Computed values

BaAlGe (space group P-6m2) by r²SCAN → ΔHf -0.6 eV atom⁻¹